Computed values

We ran hybrid DFT (HSE06) on MnGa2O4 (Fd-3m) and found that its frequency of the most intense IR-active phonon with the HSE06 hybrid functional is 388 cm^-1, its band strength A of the most intense infrared absorption with the HSE06 hybrid functional is 2626 km/mol per formula unit, its summed intensity of all IR-active modes per unit volume with the HSE06 hybrid functional is 59.03 km/mol per Å³, its fraction of the total IR intensity in the strongest line (HSE06) is 59 % and its highest Γ-point phonon frequency without LO–TO splitting (HSE06) is 712 cm^-1. When delafossite CuScO2 (R-3m) is calculated with hybrid DFT (HSE06), the frequency of the most intense IR-active phonon with the HSE06 hybrid functional is 352 cm^-1, the band strength A of the most intense infrared absorption with the HSE06 hybrid functional is 2005 km/mol per formula unit, the summed intensity of all IR-active modes per unit volume with the HSE06 hybrid functional is 56.01 km/mol per Å³, the fraction of the total IR intensity in the strongest line (HSE06) is 70 % and the highest Γ-point phonon frequency without LO–TO splitting (HSE06) is 701 cm^-1.